With HSE06, we obtain for BaZn3SnN4 in Cm, monoclinic a calculated band-gap energy of 1.53 eV.

Calculations on LiEuBi in Pnma, orthorhombic with HSE06 yield a calculated band-gap energy of 0.26 eV.

With HSE06, we obtain for Cu2Cd3Se4 in P-4m2, tetragonal a calculated band-gap energy of 0.32 eV.

Calculations on ZnBeGe2N4 in I-4, tetragonal with HSE06 yield a calculated band-gap energy of 3.86 eV.

With r2SCAN, we obtain for CsK2CuO2 in I4/mmm, tetragonal a calculated band-gap energy of 1.83 eV.

Calculations on NaSrP in P63/mmc with HSE06 yield a calculated band-gap energy of 1.51 eV.

Calculations on Ba2IrH5 in P4/nmm, tetragonal with r2SCAN yield a calculated band-gap energy of 0.44 eV.

Calculations on TlPb2ScS4 in Cmmm (start: r²SCAN) with GW (G0W0 from r2SCAN) yield a calculated band-gap energy of 1.16 eV.

Calculations on LiFeI4 in P-42c with HSE06 yield a calculated band-gap energy of 2.26 eV.

With r2SCAN, we obtain for NaBH4 in Ama2, orthorhombic a calculated band-gap energy of 7.04 eV.

With DD-r2SCANH, we obtain for Mg2CoH5 in I4mm a calculated band-gap energy of 1.20 eV. As measured, Mg2CoH5 (P4/nmm) has a band gap of 2.0 eV (empty Mg p-states to valence band edge, X-ray absorption and emission).

With HSE06+D3, we obtain for Pb2SbO3Cl in R3, rhombohedral a calculated band-gap energy of 3.12 eV.